First-principles data

harmonic phonons (r2SCAN+U, with PBEsol+U's Born charges) predicts that tetragonal Cu6O8Ti (I422, #97) (element: Ti) has a single-axis r.m.s. atomic displacement √⟨u²⟩ of Ti at T = 0 K (r2SCAN with Hubbard U) of 0.0436 Å and a single-axis r.m.s. atomic displacement √⟨u²⟩ of Ti at T = 298 K (r2SCAN with Hubbard U) of 0.079 Å.